DFT results

With DFT (PBEsol), we obtain for neutral H(i) in LaCo12B6 (space group R-3m, #166) (cell size N_atoms = 38) a N(E) within ~0.4 eV of E_F of 0.832 states/eV per atom, a spin polarization near the Fermi level of -19.48 %, a total spin moment per cell of 12.2 Bohr magnetons and a largest local magnetic moment (spin contribution) of 0.865 Bohr magnetons.